Computed values

The initial uptake of dichlorobis(cyclopentadienyl)hafnium with no inhibitor on bare Cu(111) surface relative to amorphous HfO2 with 6.7 OH nm⁻² (precursor at 10 Pa) was studied in transition-state theory on rev-vdW-DF2//r2SCAN+rVV10 (no better than guessing on published processes) (remark: this method missed its lab check on sticking probabilities; first steps on ideal surfaces, not a film's selectivity; one patch of a glass that a learned potential made; the limits are for a further step that takes 1 s or no time; this approach missed its lab check on selectivity; uptake on Cu(111) may be too high), where its lower bound on the orders of magnitude by which uptake is faster on Cu(111) than on HfO2 at 150 °C equals -9.4, its lower bound on the orders of magnitude by which uptake is faster on Cu(111) than on HfO2 at 250 °C equals -9.4, its lower bound on the orders of magnitude by which uptake is faster on Cu(111) than on HfO2 at 350 °C equals -8.1, its upper limit of the log10 uptake-rate ratio Cu(111)/HfO2 at 150 °C equals -2.5, its upper limit of the log10 uptake-rate ratio Cu(111)/HfO2 at 250 °C equals -2.3 and its upper limit of the log10 uptake-rate ratio Cu(111)/HfO2 at 350 °C equals -2.1.